* hydroxylated (101) face of α-cristobalite (SiO2) bearing 4.9 Q³ silanols per nm², etch step (*O)3SiF + Cl2(g) → (*O)2SiClF + *OCl (Cl2 breaking the Si-O back bond), 1.63 nm² cell: HSE06-D3(BJ)//r2SCAN+rVV10 (remark: r2SCAN+rVV10 missed its lab check on barriers; a lower path may exist) activation barrier (from the adsorbed state) 3.76 eV, transition-state energy (relative to the separated reactants) 3.41 eV, reverse barrier 1.48 eV, overall barrier (largest rise from any state to a later one) 3.76 eV